Simulation summary

## V2Se9(110)/BeTe(110)
r2SCAN+rVV10 results
work of separation: 0.33 J m-2
d_min (film–substrate): 2.20 Å
interface dipole Δ: -0.23 eV

## ThOS(001)/WSe2(0001)
r2SCAN+rVV10 results
work of separation: 0.31 J m-2
d_min (film–substrate): 3.62 Å
interface dipole Δ: 0.04 eV

## C2/m CoGe(110) on R-3m Ge4As2Te7(0001)
r2SCAN+rVV10 results
remark: this method failed a lab check: work of separation
work of separation: 1.72 J m-2

## I4mm BaSrTi2O6(100) [perovskite (110)] on Fd-3m La2Zr2O7(110)
r2SCAN+rVV10 results
work of separation: 0.74 J m-2
d_min (film–substrate): 2.08 Å
interface dipole Δ: 0.68 eV